Computed values

1. SnGe5S6, sheet: MACE-MPA-0 (machine-learned potential) alloy formation energy referenced to the corresponding GeS and SnS sheets 0.204 meV per atom